Calculated properties

Si grain-boundary diffusion in fcc Ir along the Σ5 (310)[001] symmetric tilt boundary
functional: PBEsol
remark: the same calculation in r2SCAN missed its lab check
Si_Ir–V_Ir pair migration barrier along [001]: 1.44 eV
Si_Ir–V_Ir pair migration barrier along [1-30]: 1.68 eV
E_m^[001] (Si interstitial/interstitialcy): 1.96 eV
E_m^[1-30] (Si interstitial/interstitialcy): 2.26 eV